Simulation summary

* HfSiO4 (I41/amd), B on Si's site next to interstitial H, charge 0, C1 symmetry, local vibrational mode: the 4th highest of 4, shared by the defect's B and H, in a phonon gap: DFT-r2SCAN (remark: its lab check passed, but had no case like this) isotopic shift Δν in the harmonic approximation (¹⁰B relative to ¹¹B at the B atom of the defect) 15.5 cm-1
* zinc-blende SiGe (F-43m), interstitial B, an ordered alloy, charge -1, Cs symmetry, local vibrational mode: the 2nd highest of 5 found about its light atoms: DFT-r2SCAN (remark: the defect has a further local mode, which wasn't calculated; may depend on the cell's size and k-points) isotopic shift Δν in the harmonic approximation (¹⁰B relative to ¹¹B at the B atom of the defect) 25.8 cm-1
* baddeleyite (zirconium(IV) oxide), F$_{i}$–H$_{i}$ pair, charge +1, C1 symmetry, local vibrational mode: the highest of 2, mainly a stretch of O-H: DFT-r2SCAN harmonic frequency shift on replacing the defect's hydrogen with deuterium -976.6 cm-1, harmonic isotopic frequency ratio ω_H/ω$_{D}$ (D substituted for the H atom of the defect) 1.375, harmonic wavenumber shift Δν for ¹⁸O-for-¹⁶O substitution at one oxygen atom 0.97 Å from the defect's hydrogen -11.2 cm-1
* diamond cubic Si (Fd-3m), C on Si's site next to Pt on Si's site, charge -1, Cs but nearly C3v symmetry, local vibrational mode: the 2nd highest of 2: DFT-r2SCAN harmonic vibrational frequency shift on substituting ¹³C for the defect's ¹²C -20.5 cm-1
* alpha-gallium mononitride, B$_{Ga}$–Zn$_{Ga}$ pair, charge -1, C1 symmetry, local vibrational mode: the 3rd highest of 8: DFT-r2SCAN (remark: may lie within the host's longitudinal optical band) isotopic shift Δν in the harmonic approximation (¹⁰B relative to ¹¹B at the B atom of the defect) 11.2 cm-1
* low quartz (silicon(IV) oxide), B$_{Si}$–Na$_{i}$ pair, charge +1, C1 symmetry, local vibrational mode: the 3rd highest of 4, in a phonon gap: DFT-r2SCAN (remark: its lab check passed, but had no case like this) isotopic shift Δν in the harmonic approximation (¹⁰B relative to ¹¹B at the B atom of the defect) 4.7 cm-1
* cubic diindium trioxide, Al$_{In}$–C$_{O}$ pair, charge +4, C1 symmetry, local vibrational mode: the 5th highest of 7 found about its light atoms, mainly a stretch of O-Al: DFT-r2SCAN (remark: its lab check passed, but had no case like this; further local modes may be missing) harmonic vibrational frequency shift on substituting ¹³C for the defect's ¹²C -1.2 cm-1, harmonic wavenumber shift Δν for ¹⁸O-for-¹⁶O substitution at one oxygen atom 1.75 Å from the defect's aluminum -27.7 cm-1
* monoclinic HfO2 (P21/c), N on O's site next to Ti on Hf's site, charge +2, at a 3-fold site of O, C1 symmetry, local vibrational mode: the only one, mainly a stretch of O-N: DFT-r2SCAN (remark: its lab check passed, but had no case like this) isotopic shift in harmonic frequency on replacing the defect's ¹⁴N with ¹⁵N -17.8 cm-1, harmonic wavenumber shift Δν for ¹⁸O-for-¹⁶O substitution at one oxygen atom 1.38 Å from the defect's nitrogen -24.7 cm-1